DFT results

When monoclinic ordered LiBSe0.5S1.5 (space group C2) is calculated with PBEsol, the K_0 is 68 GPa.